Calculated properties

InAuAs2 (C2/m) by MACE-MPA-0 (machine-learned potential) => formation energy from the elements -0.10 eV/atom
InGa5Te3Se3 (Cm) by optB88-vdW (remark: doubtful: it includes the strain energy of another functional's geometry) => formation energy from the elements -0.45 eV/atom
CrGe2F6 (P-1), nanosheet, 1 monolayer by r2SCAN+rVV10 => formation energy from the elements -2.33 eV/atom
NbMoAs4 (P2/m) by HSE06 => formation energy from the elements -0.49 eV/atom
YScTa2O8 (P2) by r2SCAN => formation energy from the elements -3.54 eV/atom
Au4Si (C2221) by HSE06 (remark: doubtful: it includes the strain energy of another functional's geometry) => formation energy from the elements -0.01 eV/atom
Ba3Sr3SnPb2Ge3 (C2) by optB86b-vdW (remark: doubtful: it includes the strain energy of another functional's geometry) => formation energy from the elements -0.64 eV/atom
VSn2Se6 (P-31m) by r2SCAN+rVV10 (remark: doubtful: it includes the strain energy of another functional's geometry) => formation energy from the elements -0.50 eV/atom
NiPdTl12 (I4/mmm) by LDA (remark: doubtful: it includes the strain energy of another functional's geometry) => formation energy from the elements 0.07 eV/atom
CaLaSe2 (P4/mmm) by SevenNet-0 (machine-learned potential) => formation energy from the elements -1.97 eV/atom
Ge2O3 (R-3) by HSE06 (remark: doubtful: it includes the strain energy of another functional's geometry) => formation energy from the elements -1.51 eV/atom
Cd5S3Se2 (Immm) by r2SCAN => formation energy from the elements -0.68 eV/atom
Zn2SiO4-V (Imma) by r2SCAN => formation energy from the elements -2.18 eV/atom; vs expt.: Zn2SiO4 (R-3): formation enthalpy -1636.7 kJ/mol, or -2.4233 eV/atom (298 K)
AgCu4 (I4/mmm) by r2SCAN+D4 => formation energy from the elements 0.07 eV/atom
WMo2O8 (P-3m1) by HSE06 (remark: doubtful: it includes the strain energy of another functional's geometry) => formation energy from the elements -1.90 eV/atom
In5GaN6 (Cm) by r2SCAN+D4 => formation energy from the elements -0.22 eV/atom
KRb2Sn2Cl8 (P-1) by r2SCAN => formation energy from the elements -1.57 eV/atom
TiTaW4 (Cmmm) by r2SCAN+SOC (remark: doubtful: it includes the strain energy of another functional's geometry) => formation energy from the elements -0.07 eV/atom
Sr3Ga3Si2SbO14 (P321) by SevenNet-l3i5 (machine-learned potential) => formation energy from the elements -2.47 eV/atom
CaNiSi2 (P63/mmc) by PBEsol => formation energy from the elements -0.64 eV/atom
Zr2Sn3Se10 (C2/m) by r2SCAN+rVV10+SOC (remark: doubtful: it includes the strain energy of another functional's geometry) => formation energy from the elements -0.87 eV/atom
Y3ScAl2In2N8 (P2/m) by PBEsol => formation energy from the elements -1.11 eV/atom
MgYSc2Zn4 (R-3m) by HSE06 (remark: doubtful: it includes the strain energy of another functional's geometry) => formation energy from the elements -0.31 eV/atom
HfRuNiSi2 (I-4m2) by LDA (remark: doubtful: it includes the strain energy of another functional's geometry) => formation energy from the elements -0.76 eV/atom